Computed values

Crystal & Space group & Case & experimental value & Theory & Result \\
\hline
CoAl5Te3O18(311) slab & C2/m & spin-paired calculation & - & r2SCAN & VBM depth below vacuum 6.54 eV \\
HgVO3(110) slab & P-1 & - & - & r2SCAN & γ_surf 0.36 J/m^2 \\
FeSe2 & Pa-3 & - & density = 7.34 g/cm³ (dzharkenite, pyrite type, from X-ray cell) & LDA & ρ 7.91 g/cc; signed distance to the hull of all other phases (positive above) 18 meV atom⁻¹; density of states at the Fermi energy 0.07 per eV per atom \\
SrSn3O4(10-10) slab & P-62c & - & - & r2SCAN & γ_surf 0.41 J/m^2 \\